First-principles data

amorphous InGaZnO4, Zn atom (bonded to 4 O; 3.16 Å from the defect) at an O vacancy (charge 0; the missing O was bonded to 2 In, 1 Ga and 1 Zn; nearest metals Ga at 1.4 Å, In at 2.0 Å, Zn at 2.5 Å, In at 2.7 Å and Zn at 3.2 Å) | LAK on r²SCAN geometries (remark: such values missed their lab check; a learned potential made the glass) | ⁶⁷Zn quadrupole coupling C_Q (eQV_zz/h) 16.4 MHz
gaseous LaCp, name: (cyclopentadienyl)lanthanum | ωB97X-D3(BJ) (remark: a ground state's spin is unsure) | La partial atomic charge (Hirshfeld) 0.25 e | sum of Hirshfeld atomic charges over the C5H5 ligand -0.25 e
Si, vacancy-mediated Te diffusion on the Si sublattice, path: the lowest for long-range travel, charge 0 | DFT (PBEsol) (remark: a change of spin could lower the barrier) | activation energy for migration 1.60 eV
low-density amorphous SiO$_{2}$ network, reaction Si-O + H2O → Si-OH + H-O of one molecule with one Si-O bond, attack on Si bonded to 4 O, cleaving one typical 1.63 Å bond to O that bridges 2 Si at 127° | PBE0-D3(BJ) on r²SCAN+rVV10 geometries (remark: not checked against measurements; the glass is a bond-switching model) | ΔE(free molecule + empty glass → pre-reaction complex) -0.44 eV
reaction RhCp(CO)2* → RhCp(CO)* + CO* on Rh(111) precovered with 10.2 O per nm², cell cross-section 1.57 nm^2 | optB88-vdW//rev-vdW-DF2 (remark: the same calculation in rev-vdW-DF2 missed its lab check on clean surfaces' barriers) | energy barrier for the surface reaction from the adsorbed initial state 0.28 eV | transition-state energy relative to the gas-phase reactant -2.05 eV | difference in gas-referenced transition-state energy between the covered and clean surfaces (covered − clean) 1.08 eV
gas-phase dissociation SiMeCl⁻ → SiMe⁻ + Cl | ωB97M-V//ωB97X-D3(BJ) (remark: not checked against measurements) | reaction energy for dissociation at 0 K 4.66 eV
cyclic C(C)CCHCHCH adsorbed on the Ir(211) surface | rev-vdW-DF2 | d(C_ads–Ir_surf), shortest 1.97 Å | longest C-C bond length in the adsorbate 1.47 Å | d_C–H of the adsorbed species 1.09 Å
Al$_{2}$O$_{3}$/Al$_{0.25}$Ga$_{0.75}$N(0001) interface, Al atom (bonded to 3 N at 1.81 to 1.82 Å; 2.4 Å from the defect's centre; 5.9 Å into the Al0.25Ga0.75N from the interface at the Ga face (0001) of Al0.25Ga0.75N) at an N vacancy (charge +3; 6.1 Å into the Al0.25Ga0.75N from the interface at the N face (000-1) of Al0.25Ga0.75N) in a stack | r²SCAN ΔSCF on HSE06 geometries (remark: atoms' shifts narrowly missed their lab check; one small model of the interface; the glass has partly ordered; the frozen core made Al's shifts 12% off in test molecules) | XPS binding-energy shift of Al 2p from the same atom's defect-free value 1.81 eV